Simulation summary

crystal	space group	system	functional	remark	result
hexagonal Ru (ruthenium)	P6₃/mmc	freestanding (10-10) thin film (t = 1.88 nm), 16 atomic planes, both surfaces ending in Ru 0.78 Å above the adjacent plane as cut	RPBE on rescaled r2SCAN geometries	functionals differ widely on its moments	electronic density of states at the Fermi energy, N(EF) 1.06 states/(eV atom)
cubic NiSi₂ (nickel disilicide)	Fm-3m	B randomly substituted for Si, Si-site fraction 9%, overall site fraction 5.8/100	PBEsol	-	electronic density of states at the Fermi energy, N(EF) 0.28 states/(eV atom)
cubic Mo (molybdenum)	Im-3m	isolated [110] wire in vacuum, 0.79 nm in diameter,, 14 atoms per unit cell	r2SCAN	magnetic here, unlike the bulk, perhaps spuriously	electronic density of states at the Fermi energy, N(EF) 0.968 states/(eV atom)
amorphous Ti₈₀Si₂₀ (a-Ti₈₀Si₂₀)	-	rapidly cooled from the liquid state	PBEsol	a learned potential made the glass	Fermi-level density of states 1.2 states/(eV atom)
tetragonal MoSi₂ (molybdenum disilicide)	I4/mmm	isolated [001] wire in vacuum, 1.28 nm in diameter,, Mo₂₅Si₅₀ per period, 75 atoms in total	RPBE on rescaled r2SCAN geometries	functionals differ widely on its moments; its moments gain little, and may vanish with more k-points	electronic density of states at the Fermi energy, N(EF) 0.373 states/(eV atom)
amorphous Mo₆₅Al₃₅ (a-Mo₆₅Al₃₅)	-	rapidly cooled from the liquid state	PBEsol	a learned potential made the glass	Fermi-level density of states 0.64 states/(eV atom)
cubic RuAl (ruthenium aluminide)	Pm-3m	randomly located aluminum vacancy defects (V_Al), Al-site fraction 6%, overall site fraction 2.8/100	PBEsol	run without spin, though such a defect may be magnetic	electronic density of states at the Fermi energy, N(EF) 0.84 states/(eV atom)
cubic TaN (tantalum nitride)	Fm-3m	Si randomly substituted for Ta, Ta-site fraction 12%, overall site fraction 5.8/100	PBEsol	the perfect host distorts too; many defects may have changed form on relaxing	electronic density of states at the Fermi energy, N(EF) 0.28 states/(eV atom)
orthorhombic TiSi₂ (titanium disilicide)	Cmcm	Si randomly substituted for Ti, Ti-site fraction 9%, overall site fraction 3.0/100	LDA on PBEsol geometries	many defects may have changed form on relaxing	electronic density of states at the Fermi energy, N(EF) 0.30 states/(eV atom)
cubic Cu (copper)	Fm-3m	Ru randomly substituted for Cu, c = 2.9/100 per lattice site	r2SCAN on PBEsol geometries	-	electronic density of states at the Fermi energy, N(EF) 0.31 states/(eV atom)
cubic Al₃Sc (scandium trialuminide)	Pm-3m	freestanding (100) thin film (t = 0.61 nm), 3 atomic layers thick, Al-terminated top and bottom, top side covered with 6 ordered O adatoms per nm²	r2SCAN	-	electronic density of states D(EF) per atom of the conducting material 0.413 states/(eV atom)
orthorhombic RhSi (rhodium silicide)	Pnma	randomly located rhodium vacancy defects (V_Rh), Rh-site fraction 12%, overall site fraction 6.0/100	PBEsol	-	electronic density of states at the Fermi energy, N(EF) 0.32 states/(eV atom)